Simulation summary

According to LAK on r2SCAN geometries, an O atom (bonded to 1 In, 1 Ga and 2 Zn at 1.86 to 2.18 Å) in InGaZnO₄ in the amorphous state (defect-free, quenched sample 3) (remark: such values missed their lab check; a learned potential made the glass) has a ¹⁷O quadrupole coupling C_Q (eQV_zz/h) of -1.92 MHz.